Calculated properties

Q: What does HSE06 on r2SCAN geometries give for a Ga atom (bonded to 4 O; 3.16 Å from the defect) at an O vacancy (charge 0; the missing O was bonded to 1 In, 1 Ga and 1 Zn; nearest metals Ga at 1.7 Å, Zn at 1.7 Å, In at 2.9 Å, Ga at 3.1 Å and Ga at 3.2 Å) in amorphous In-Ga-Zn oxide (In:Ga:Zn = 1:2:1) (remark: such values missed their lab check; a learned potential made the glass; includes a lasting rearrangement of the glass)?
A: The C_Q(⁷¹Ga) is -23.8 MHz.

Q: What does HISS give for a V_N–H pair near the SiO2/Al0.25Ga0.75N heterointerface on the polar faces (1.3 Å from interface 1 on the Al0.25Ga0.75N side, metal-face Al0.25Ga0.75N(0001) in contact with SiO2) (remark: one site in one model; shallow levels aren't counted; the passivant doesn't stay bonded at the defect; includes a wider rearrangement of the stack; the defect moves or rebonds away from this site; its depth differs with its charge)?
A: The stable defect charge at EF − EV = 0, with EV that of Al0.25Ga0.75N is 4 e.

Task: estimate the rev-vdW-DF2 result for Al(N(CH3)2)3 adsorbed on Al/Ni-terminated NiAl(110) precovered with 4.3 N(CH3)2 per nm² (periodic surface cell of 1.64 square nanometres) (remark: this method missed its lab check on clean surfaces; the search may have missed a lower arrangement of the layer; it binds differently on the clean surface).
Answer: ΔΔE_ads vs. clean surface (positive = weaker binding) 1.93 eV

Q: What does PBEsol ΔSCF on r2SCAN+rVV10 geometries give for a C atom (bonded to 3 H and O) of intact adsorbed Hf(MeCp)2Me(OMe) on amorphous Al2O3 with 7.2 OH per nm² (coverage 0.45 per nm²) (remark: its lab check passed, but had no case like this; one small patch, and a learned potential made the glass; the surface is metastable, as it has a lower form; a bond of the surface opens)?
A: The EB(C 1s) (adsorbate-free surface E_vac = 0, calibrated to one experimental line) is 291.33 eV.